Calculated properties

According to r2SCAN meta-GGA, Ge-substituted ZnO (P63mc, Zn-site dopant fraction 2.78%, dopant concentration 1.2×10²¹ cm⁻³) (periodic dopants in the neutral charge state, lattice vectors of the r2SCAN-relaxed undoped host, spin-orbit effects omitted) (remark: not checked against measurements) has an rms electron–impurity matrix element times supercell volume at momentum transfer 0.60 Å⁻¹, 1.05 eV from the band edge of 110 eV Å³.
At the r2SCAN meta-GGA level, W substituting for Ti (W_Ti) in cubic RuTi (Pm-3m) (Δμi ≤ 0 and vacancy E_f ≥ 0 as the only bounds on the rich limits, no limits from other compounds) (remark: not checked against measurements) shows a heat of solution of bulk tungsten at the Ru-rich limit of 0.27 eV and a heat of solution of bulk tungsten at the Ti-rich limit of 1.97 eV.
At the HSE06 hybrid DFT level, wurtzite AlN co-doped with Mg (16.7% of cation sites) and Hf (16.7% of cation sites) (zero stress, one Al32Mg8Hf8N48 special quasirandom structure (SQS)) shows an ε⊥^S (static, E ⊥ c) of 8.83 and an ε33^S (static) of 12.02.
According to RPBE on rescaled rev-vdW-DF2 geometries, Rh(110) with one Rh atom 5.2 Å below the surface replaced by S (remark: the same calculation in rev-vdW-DF2 missed its lab check on pure metals) has a substitution energy of S for Rh (S referenced to gas-phase H2S minus H2, Rh to solid Rh) of 1.32 eV.